SevenNet-l3i5 (machine-learned potential) run on cubic PtZn2Zr [F-43m, no. 216] (remark: without LO-TO splitting) finished: top optical phonon = 165 cm⁻¹
DFT-PBEsol run on hexagonal LaO3Sc(11-20) surface [P-6m2, no. 187], 11.9 Å thick layer finished: electron affinity = 4.07 eV
r²SCAN+SOC run on rhombohedral As2Cu3KRb2 [R-3m, no. 166], neutral V_Rb defect, vs. pure elements, 32 atoms/cell finished: defect formation energy = 1.43 eV
DFT-HSE06 run on orthorhombic AuS4V2(110) surface [Imm2, no. 44], 12.3 Å thick layer (remark: doubtful: it includes the strain energy of another functional's geometry) finished: surface energy = 0.75 J/m²
r²SCAN+SOC run on tetragonal HfPt6Sc [P4/mmm, no. 123], neutral V_Pt defect (next to 4 Hf and 8 Pt), vs. pure elements, 32 atoms/cell (remark: doubtful: it includes the strain energy of another functional's geometry) finished: defect formation energy = 2.12 eV
DFT-PBEsol run on Zn2SeTe [P3m1], Sb substituting for Zn (next to 1 Se and 3 Te), 1 in 18 finished: calculated widest gap near the Fermi level = 0.425 eV, calculated gap between filled and empty levels = 0.000 eV [measured: undoped ZnSe0.5Te0.5 (alloy, F-43m): band gap 2.3 eV]
BLYP run on rock-salt ZnO [Fm-3m] finished: calculated widest gap near the Fermi level = 1.188 eV, calculated gap between filled and empty levels = 1.188 eV [measured: ZnO (hexagonal): band gap 3.3 eV (4 K, direct)]
revTPSS run on hexagonal CsRbSe4Y2(11-20) surface [P-6m2, no. 187], 10.4 Å thick layer (remark: doubtful: it includes the strain energy of another functional's geometry) finished: surface energy = 0.51 J/m²
SG4 run on monoclinic CoPS(010) surface [P21/c, no. 14], 10.7 Å thick layer finished: electron affinity = 4.78 eV
DFT-HSE06 run on Hf2TiCu4Si4 [C2/m] finished: density of states within about 0.4 eV of the Fermi level = 0.324 states/eV per atom
DFT-r2SCAN run on monoclinic BBrCl4Sc4(010) surface [C2/m, no. 12], 7.1 Å thick layer finished: work function = 2.71 eV
DFT (LDA) run on monoclinic Co2Ge2La2N(010) surface [C2/m, no. 12], 5.9 Å thick layer (remark: doubtful: it includes the strain energy of another functional's geometry) finished: surface energy = 1.65 J/m²
HSEsol run on RuGa2 [Fddd], (001) surface, 8.7 Å film finished: work function = 4.43 eV
DFT-HSE06 run on hexagonal ordered ScTe0.5Se0.5(11-20) surface [P63/mmc, no. 194], 5.8 Å thick layer finished: density of states within about 0.4 eV of the Fermi level = 0.432 states/eV per atom
HISS run on RaSr2S3 [P-3m1], (11-20) surface, 8.7 Å film finished: ionization potential = 4.92 eV
TM run on cubic ordered W0.5Mo0.5(111) surface [Fd-3m, no. 227], 3.6 Å thick layer finished: work function = 4.25 eV
DFT-PBEsol run on monoclinic GaLa2NiO6 [C2/m, no. 12], neutral V_O defect (site 1 of 2), 40 atoms per supercell finished: calculated gap between filled and empty levels = 0.000 eV
optB88-vdW run on tetragonal CoNi2Pt(100) surface [I4/mmm, no. 139], 3.6 Å thick layer finished: calculated band gap = 0.00 eV
r²SCAN+rVV10 run on rhombohedral O4Sc2Zn [R3m, no. 160], S_O defect (site 2 of 4), 1-in-16 replacement finished: substitution energy = 3.58 eV
r²SCAN+SOC run on hexagonal Ag2S6TeV3 [P-62m, no. 189], Zn_Ag defect, 1-in-6 replacement finished: density of states within about 0.4 eV of the Fermi level = 0.358 states/eV per atom
r²SCAN+D4 run on orthorhombic Cu2Se3Si [Cmc21, no. 36], Ga_Si defect, 1-in-6 replacement (remark: doubtful: it includes the strain energy of another functional's geometry) finished: substitution energy = -0.62 eV
r²SCAN+D3(BJ) run on monoclinic I6Mn2Pb [C2/m, no. 12], ultrathin sheet, thickness 1 layer finished: calculated band gap = 2.43 eV
r²SCAN+SOC run on Sr3Ag2Ga7 [C2/m], neutral Ag-on-Ga antisite (site 1 of 3), 36-atom cell, from the pure elements (remark: doubtful: it includes the strain energy of another functional's geometry) finished: defect formation energy = 0.40 eV
vdW-DF2 run on KNaPdAs2 [Cmcm] finished: energy of formation = -0.54 eV per atom
vdW-DF2 run on Ta5S8, Mo substituting for Ta (site 1 of 3) in a sheet, 1 in 10 finished: work function = 6.11 eV
DFT-PBEsol run on rhombohedral CoF6MgNa2 [R3, no. 146] finished: shear modulus (Hill average) = 31.69 GPa, Young's modulus (Hill average) = 83.42 GPa, elastic constant C11 = 127.9 GPa, elastic constant C12 = 63.37 GPa, elastic constant C13 = 54.38 GPa, elastic constant C33 = 92.94 GPa
HISS+SOC run on half-Heusler AsIrTi(110) surface, 4.2 Å thick layer finished: calculated band gap = 0.47 eV
BEEF-vdW run on orthorhombic CuOY3 [Cmcm, no. 63], neutral V_O defect, 30 atoms per supercell finished: density of states within about 0.4 eV of the Fermi level = 0.864 states/eV per atom
HSEsol run on rock-salt CTa, Ru_Ta defect, 1-in-16 replacement finished: density of states within about 0.4 eV of the Fermi level = 0.257 states/eV per atom
DFT (LDA) run on C11b PdTi2, W_Pd defect, 1-in-9 replacement finished: density of states within about 0.4 eV of the Fermi level = 0.879 states/eV per atom
DFT-PBEsol run on CoPd3Ni4 [C2/m], Fe substituting for Co, 1 in 4 finished: substitution energy = -0.41 eV
mTASK run on AgGaP2Se6 [C2] finished: calculated band gap = 1.53 eV [measured: AgGaP2Se6 (β, trigonal): band gap 1.91 eV]